Relaxed structures from a DFT study of F on O's site next to W on Hf's site in HfZrO4 (Pc); polar orthorhombic phase, Hf and Zr in alternate (001) planes, on the O site with 2 Hf and 1 Zr at a mean 2.11 Å

They can include metastable forms, forms that only their symmetry keeps from distorting, and reference structures, such as a clean host or a free molecule. Many lattices were held, and may come from another functional. Learned potentials proposed many of the starting structures, and made any amorphous part.

A supercell with the defect (1 F, 23 Hf, 95 O, 1 W and 24 Zr atoms, charge +1, net moment 2 μB), relaxed in HSE06:
144
Lattice="-5.2731 -10.1022 5.0861 -5.25 5.0511 -10.1482 5.2808 -5.0511 -10.1641" pbc="T T T"
Zr -0.094 -1.125 -17.863
O -1.398 0.074 -16.494
O -1.311 -4.815 -16.447
F -0.676 -2.256 -15.932
Hf -2.405 -6.211 -15.223
Hf -2.522 -1.132 -15.176
W 0.289 -4.002 -15.149
O -3.794 -5.221 -13.961
O -1.16 -4.868 -13.95
O -1.184 0.169 -13.975
O -3.824 -0.161 -13.946
O 0.711 -2.895 -13.517
O -4.54 -7.924 -13.427
O -1.911 -7.228 -13.427
O -4.53 -2.852 -13.437
O -1.906 -2.176 -13.449
Zr -2.763 -8.909 -12.677
Zr -0.143 -6.258 -12.663
Zr -5.404 -6.239 -12.683
Zr -2.764 -3.861 -12.679
Zr 2.511 -3.865 -12.685
Zr -0.143 -1.189 -12.688
Zr -2.773 1.21 -12.662
O -4.052 -10.307 -11.414
O -1.411 -9.933 -11.408
O -4.035 -5.237 -11.404
O 1.238 -5.231 -11.414
O -1.404 -4.881 -11.403
O 3.863 -4.866 -11.422
O -4.036 -0.178 -11.395
O -1.397 0.171 -11.42
O -3.345 -7.917 -10.872
O -5.994 -7.286 -10.895
O -0.717 -7.261 -10.872
O -3.347 -2.849 -10.879
O 1.91 -2.837 -10.92
O -5.984 -2.204 -10.866
O -0.717 -2.213 -10.899
O -3.346 2.203 -10.872
Hf 2.821 -6.229 -10.153
Hf -2.448 -11.297 -10.144
Hf -5.073 -8.933 -10.141
Hf 0.193 -8.933 -10.143
Hf -2.444 -6.232 -10.14
Hf -5.07 -3.877 -10.141
Hf 0.193 -3.877 -10.146
Hf -2.443 -1.174 -10.143
Hf -5.078 1.179 -10.134
O -3.827 -10.295 -8.887
O -1.188 -9.935 -8.894
O -3.816 -5.23 -8.883
O 1.459 -5.226 -8.882
O -6.448 -4.877 -8.884
O -1.18 -4.879 -8.886
O 4.09 -4.849 -8.918
O -3.819 -0.168 -8.867
O -6.452 0.183 -8.865
O -1.185 0.177 -8.899
O -4.551 -7.925 -8.359
O 0.726 -2.869 -8.362
O -1.911 -2.183 -8.357
O -4.55 2.202 -8.351
O -1.923 -12.284 -8.346
O 0.733 -7.921 -8.348
O -7.182 -7.231 -8.344
O -1.914 -7.238 -8.346
O 3.376 -7.217 -8.332
O -4.547 -2.864 -8.346
O -7.181 -2.169 -8.33
Zr -0.135 -11.28 -7.612
Zr -2.778 -8.924 -7.608
Zr 2.503 -8.912 -7.614
Zr -5.406 -6.237 -7.604
Zr -0.148 -6.242 -7.604
Zr -8.039 -3.863 -7.599
Zr -2.776 -3.867 -7.605
Zr 2.489 -3.861 -7.6
Zr -5.404 -1.183 -7.592
Zr -0.141 -1.176 -7.624
Zr -2.788 1.194 -7.592
O -4.041 -10.283 -6.334
O 1.263 -10.27 -6.34
O -1.394 -9.917 -6.337
O -9.3 -5.22 -6.322
O -4.04 -5.236 -6.328
O 1.205 -5.224 -6.318
O -6.666 -4.868 -6.327
O -1.412 -4.872 -6.327
O -4.005 -0.205 -6.302
O -1.396 0.177 -6.341
O -0.718 -12.289 -5.809
O -3.347 -7.906 -5.801
O 1.961 -7.887 -5.801
O -5.989 -7.255 -5.797
O -0.703 -7.25 -5.793
O -3.343 -2.863 -5.791
O 1.919 -2.869 -5.794
O -8.606 -2.836 -5.789
O -5.977 -2.194 -5.792
O -0.713 -2.199 -5.81
O -3.398 2.169 -5.774
Hf 0.199 -13.945 -5.092
Hf -2.446 -11.272 -5.076
Hf -5.077 -8.924 -5.066
Hf 0.2 -8.924 -5.069
Hf -7.701 -6.225 -5.066
Hf -2.448 -6.232 -5.066
Hf -5.076 -3.877 -5.064
Hf 0.164 -3.865 -5.064
Hf -2.419 -1.197 -5.078
O -3.821 -10.279 -3.812
O -1.181 -9.924 -3.816
O -9.095 -5.226 -3.807
O -3.828 -5.234 -3.806
O -6.462 -4.873 -3.804
O -1.196 -4.875 -3.8
O -3.847 -0.202 -3.815
O -1.2 0.177 -3.813
O -1.928 -12.288 -3.286
O -4.562 -7.924 -3.268
O -7.2 -7.228 -3.261
O -1.926 -7.235 -3.267
O -4.562 -2.88 -3.261
O 0.701 -2.863 -3.269
O -1.928 -2.179 -3.27
Zr -2.785 -8.918 -2.524
Zr -5.425 -6.24 -2.522
Zr -0.168 -6.241 -2.512
Zr -2.79 -3.87 -2.526
Zr -0.151 -1.179 -2.525
O -4.042 -10.292 -1.252
O -1.412 -9.931 -1.256
O -4.055 -5.234 -1.246
O -1.421 -4.869 -1.241
O -3.365 -7.905 -0.715
O -6.016 -7.268 -0.719
O -3.358 -2.851 -0.712
O -0.722 -2.188 -0.706
Hf -2.457 -11.28 0.008
Hf -5.086 -8.931 0.011
Hf -2.46 -6.231 0.018
O -3.834 -10.28 1.27
O -3.832 -5.227 1.274
O -4.568 -7.92 1.809
